| crystal | space group | functional | result |
|---|---|---|---|
| NbKRbF<sub>6</sub> | P-31c | r²SCAN | mean Bader charge on rubidium atoms 0.93 e; mean Bader charge on potassium atoms 0.92 e; mean Bader charge on niobium atoms 2.71 e; mean Bader charge on fluorine atoms -0.76 e |
| Ti5Pd4Zn | Pmmm | r²SCAN | mean Bader charge on titanium atoms 1.20 e; mean Bader charge on palladium atoms -1.30 e; mean Bader charge on zinc atoms -0.83 e |
| ZnCdK<sub>2</sub>Cl<sub>6</sub> | R-3 | r2SCAN+rVV10 | mean Bader charge on potassium atoms 0.88 e; mean Bader charge on cadmium atoms 1.23 e; mean Bader charge on zinc atoms 1.25 e; mean Bader charge on chlorine atoms -0.71 e |
| GaZnSrBa | F-43m | r²SCAN | mean Bader charge on barium atoms 1.04 e; mean Bader charge on strontium atoms 1.28 e; mean Bader charge on zinc atoms -0.92 e; mean Bader charge on gallium atoms -1.40 e |
| PaLiAsO | P4/nmm | r²SCAN | mean Bader charge on lithium atoms 0.85 e; mean Bader charge on protactinium atoms 2.30 e; mean Bader charge on arsenic atoms -1.83 e; mean Bader charge on oxygen atoms -1.32 e |
| Rh<sub>2</sub>MgY<sub>3</sub> | Ibam | r²SCAN | mean Bader charge on yttrium atoms 1.49 e; mean Bader charge on magnesium atoms 1.14 e; mean Bader charge on rhodium atoms -2.80 e |
| Mg2Ir5B2As | P4/mbm | r²SCAN | mean Bader charge on magnesium atoms 1.67 e; mean Bader charge on iridium atoms -0.74 e; mean Bader charge on boron atoms 0.13 e; mean Bader charge on arsenic atoms 0.12 e |
| Ag3ZnAl4 | Immm | r²SCAN | mean Bader charge on silver atoms -1.28 e; mean Bader charge on zinc atoms 0.21 e; mean Bader charge on aluminum atoms 0.91 e |